Calculated properties

| formula | symmetry | case | theory | remark | result |
|---|---|---|---|---|---|
| RaCoO$_6$At (11$\bar{2}$0) surface | P312, no. 149 | 5.2 Å thick film | DFT-r2SCAN | - | surface formation energy 0.6 J m-2 |
| BaAg2SiSe2Te2 | Fmm2 | (110) surface, 14.5 Å film | MACE-MPA-0 (machine-learned potential) | - | surface formation energy 0.2 J m-2 |
| ThNCl | P4/nmm, no. 129 | - | DFT-r2SCAN | - | heat of formation -2.4 eV per atom |
| GaBPAs | R3m | neutral P vacancy, under -1.2% of biaxial strain in the (0001) plane (on the ordered crystal's own axes), 28-atom cell | DFT-PBEsol | - | maximum change in position of a host atom 0.447 Å |
| ZrSnS$_4$ | P2$_1$/m, no. 11 | 2D slab, 1 monolayer | rVV10 | - | valence band maximum below the vacuum level 6.8 eV |
| Pd$_6$Sb$_2$P (10$\bar{1}$0) surface | P$\bar{6}$2m, no. 189 | 18.0 Å thick film | SCAN+rVV10 | doubtful: it includes the strain energy of another functional's geometry | surface formation energy 0.9 J m-2 |
| AuGaTe$_2$ | P1, no. 1 | Cd$_\text{Ga}$ defect (next to 1 Au and 4 Te), 1 out of 8 | HSE06+D3(BJ) | - | calculated largest energy gap near the Fermi level 0.820 eV; calculated E$_{LUMO}$ − E$_{HOMO}$ 0.000 eV |
| Li$_2$CuO$_2$ | C2/m, no. 12 | - | r2SCAN0 | doubtful | calculated largest energy gap near the Fermi level 4.468 eV |
| Ti2TaRh3 | P4/mmm | - | BEEF-vdW | doubtful: it includes the strain energy of another functional's geometry | heat of formation -0.6 eV per atom |
| gamma-CuMoO4 | P-1 | - | SOGGA11-X | doubtful | calculated largest energy gap near the Fermi level 5.641 eV; calculated E$_{LUMO}$ − E$_{HOMO}$ 5.641 eV; highest spin magnetic moment among all atomic sites 0.810 Bohr magnetons |
| BaSrNiMoO$_6$ | F$\bar{4}$3m, no. 216 | - | DFT-PBEsol | - | calculated density 6.408 g/cc; mean NN distance 2.105 Å; lattice parameter a 7.900 Å; average distance from Ba to its 12 nearest neighbors 2.793 Å; average distance from Sr to its 12 nearest neighbors 2.793 Å |
| GeSiC | Cm, no. 8 | B$_\text{C}$ defect (site 1 of 2), 1 out of 12 | optPBE-vdW | - | DOS within ~0.4 eV of E$_F$ 0.102 states/eV per atom |
| HfCoSi (1 0 0) surface | I4/mmm, no. 139 | 3.7 Å thick film | mBEEF | - | DOS within ~0.2 eV of E$_F$ 1.162 states/eV per atom |
| KIBr$_2$ | R$\bar{3}$m, no. 166 | Te$_\text{Br}$ defect, 1 out of 14 | PBEsol+D3(BJ) | doubtful: it includes the strain energy of another functional's geometry | substitution energy 1.4 eV |
| Rb2CdF2Cl2 | - | (100) film, about 9 Å thick (on the ordered crystal's own axes) | HSE12s | - | valence band maximum below the vacuum level 7.3 eV |
| MgLa2O4 | Cmce | (110) surface, 7.5 Å film | v2-sregTM | - | CBM depth below vacuum 1.5 eV |
| MgCd$_5$Te$_6$ | P$\bar{4}$m2, no. 115 | P$_\text{Te}$ defect (site 1 of 3), 1 out of 12 | BLYP | doubtful | M$_{tot}$ per cell 0.369 Bohr magnetons; highest spin magnetic moment among all atomic sites 0.069 Bohr magnetons |
| La$_3$CuO$_6$ | P2/m, no. 10 | - | r2SCAN+D3(BJ)-ATM | - | mean atomic volume 15 Å³/atom |
| In$_2$Po$_5$ | C2/m, no. 12 | 2D slab, 1 monolayer | HSE06+D3 | - | calculated smallest valence-to-conduction band gap at the same k-point 1.696 eV |
| PbGaF$_5$ | C2/c, no. 15 | - | HLE17 | - | electron band mass 0.65 m_0 |
| ZrRh$_8$Sb$_2$ (0 0 1) surface | Immm, no. 71 | 18.2 Å thick film | DFT-HSE06 | doubtful: it includes the strain energy of another functional's geometry | surface formation energy 1.9 J m-2 |
| In$_2$GaBi$_3$ | P2/m, no. 10 | - | DFT-PBEsol | doubtful | mixing enthalpy with respect to P4/mmm InBi and P4/mmm GaBi 6.332 meV/atom |
| BaPtAl$_2$ (11$\bar{2}$0) surface | R3m, no. 160 | 8.7 Å thick film | optB88-vdW | - | workfunction 3.3 eV |
| FeCo$_2$B | - | (010) thin film, ca. 10 Å thick, outermost cobalt exchanged for palladium | DFT-PBEsol | - | mean NN distance 2.037 Å; vertical distance between the top and bottom atoms 9.298 Å; shortest interatomic distance between a substituted site and the remainder of the film 2.094 Å |
| KCuTe | - | (11-20) film, about 11 Å thick (on the ordered crystal's own axes), with Na for the outermost K | HISS | - | valence band maximum below the vacuum level 5.3 eV |
| Nb$_2$Ru | I4/mmm, no. 139 | - | SOGGA | - | DOS within ~0.4 eV of E$_F$ 0.901 states/eV per atom |
| GaAl$_3$N$_2$Sb$_2$ | Cmm2, no. 35 | Ge$_\text{Sb}$ defect, 1 out of 8 | DFT-HSE06 | - | DOS within ~0.4 eV of E$_F$ 0.181 states/eV per atom |
| MnRuFeAl | R3m, no. 160 | Mn$_\text{Al}^{0}$ defect, 32-atom supercell, elemental reference states | MACE-MPA-0 (machine-learned potential) | - | formation enthalpy 1.2 eV |
| Y$_2$ZnGa$_3$ (11$\bar{2}$0) surface | P3m1, no. 156 | 8.7 Å thick film | DFT-r2SCAN | - | workfunction 4.1 eV |
| Ti4IrRh | P4/mmm | neutral Ti vacancy (next to 1 Ir, 4 Rh and 9 Ti), 24-atom cell | v2-sregTM | - | DOS within ~0.4 eV of E$_F$ 0.826 states/eV per atom |
| MoWPt$_4$ | P6/mmm, no. 191 | - | DFT-r2SCAN | - | DOS within ~0.4 eV of E$_F$ 0.732 states/eV per atom; mixing enthalpy with respect to P6/mmm MoPt$_2$ and P6/mmm WPt$_2$ -2.044 meV/atom |
| Ba$_3$Pd$_3$Cu | - | (001) thin film, film thickness ~15 Å, plane indexed on the ordered lattice, Pt replacing the outermost Pd atoms | mBEEF | - | workfunction 2.4 eV |